Computed values

amorphous In-Ga-Zn oxide (In:Ga:Zn = 1:1:4), 84 O atoms, defect-free, quenched sample 2 | r2SCAN meta-GGA (remark: not checked against measurements; a learned potential made the glass) | initial-state O 1s BE shift vs. the overall O mean, averaged over the 4 atoms with 2 Ga and 1 Zn nearest neighbors: 0.08 eV | initial-state O 1s BE shift vs. the overall O mean, averaged over the 4 atoms with 2 Ga and 2 Zn nearest neighbors: 0.98 eV | initial-state O 1s BE shift vs. the overall O mean, averaged over the 3 atoms with 1 Ga and 2 Zn nearest neighbors: 0.00 eV | initial-state O 1s BE shift vs. the overall O mean, averaged over the 8 atoms with 1 Ga and 3 Zn nearest neighbors: 0.19 eV | initial-state O 1s BE shift vs. the overall O mean, averaged over the 3 atoms with 2 In and 1 Zn nearest neighbors: -0.72 eV | initial-state O 1s BE shift vs. the overall O mean, averaged over the 8 atoms with 2 In and 2 Zn nearest neighbors: -0.05 eV